Simulation summary

1. (001) SnF4 surface, ligand transfer F* + BCl3 → Cl* + BFCl2, which hands Cl to a top Sn atom (originally bonded to 6 F; already with 1 Cl in place of as many F), lateral cell area of 1.65 nm²: ωB97M-V//r²SCAN+rVV10 (remark: r2SCAN+rVV10 missed its lab check on barriers) activation barrier (from the adsorbed state) 0.78 eV, transition-state energy (relative to the separated reactants) 0.49 eV, reverse barrier (from the adsorbed products) 0.15 eV
2. Si0.5Ge0.5(100)-(2×1) with one Cl per dimer atom, etch step (*Si)GeCl3 + H(g) → *Si• + GeHCl3(g) (H• breaking the last Ge-Si back bond, from the Ge side; once the site has reacted with 2 Cl2), initial first coordination shell of one Ge: Cl at 2.17, 2.17, 2.17 Å and Si at 2.52 Å, in-plane cell area 1.22 nm²: rev-vdW-DF2//r²SCAN+rVV10 (remark: not checked against measurements; includes the strain of a crowded layer; one random arrangement of the alloy) adsorption energy before reaction (negative if bound) -0.08 eV, reaction energy (from the separated reactants to the separated products, at the best site found) -2.92 eV